Calculated properties

tetragonal KNbO3, ε_biax = +2.25% in the (001) plane, all other strains zero
functional: DFT-LDA
avg. NN distance rNN: 2.123 Å
shortest Nb–neighbor distance in the first coordination shell: 1.889 Å
longest Nb bond length in the first coordination shell: 2.103 Å

Ti2CN [Pmmn, orthorhombic], [100] axis strained by +1.6%, remaining dimensions unchanged
functional: GFN1-xTB (tight binding)
total energy per atom referenced to zero strain: 3.260 meV per atom
longitudinal stress in uniaxial tension (+) or compression (−): 6.346 GPa